Calculated properties

formula & space group & functional & result \\
\hline
Ba$_{2}$SrNa & F$\bar{4}$3m, #216 & MACE-MPA-0 (machine-learned potential) & formation energy 0.07 eV/atom \\
InSnSb & P6$_{3}$mc, #186 & PET-OMAD-S (machine-learned potential) & Hill shear modulus 15.21 GPa; E$_{VRH}$ 40.01 GPa; elastic stiffness c11 50.28 GPa; elastic stiffness c12 29.91 GPa; elastic stiffness c13 29.97 GPa; elastic stiffness c33 45.11 GPa \\
Ca$_{3}$Zn$_{5}$O$_{8}$ & P3m1, #156 & GW (G0W0@HSE06) & computed lowest direct bandgap 3.229 eV \\
In$_{3}$BN$_{3}$P & P3m1, #156 & HISS & computed energy gap 0.68 eV \\